{"formula": "clean Cu(100) + 1.0 Cl/nm²", "case": "recoil ejection of Cu from the surface, one trajectory following a 5.337 eV push of Cu directly away from the surface along its normal, 8 Cu-Cu and 1 Cu-Cl bonds holding it, 1.67 Å beneath the uppermost atom, 1.01 nm² cell at 0 K", "xc": "r2SCAN molecular dynamics", "Cu kinetic energy perpendicular to the surface at 14.33 fs [eV]": 4.81, "Cu kinetic energy perpendicular to the surface at 26.5 fs [eV]": 3.95, "Cu kinetic energy perpendicular to the surface at 42.7 fs [eV]": 3.00, "Cu kinetic energy perpendicular to the surface at 60.83 fs [eV]": 2.24, "Cu kinetic energy perpendicular to the surface at 82.05 fs [eV]": 1.51, "Cu kinetic energy perpendicular to the surface at 107.79 fs [eV]": 0.91}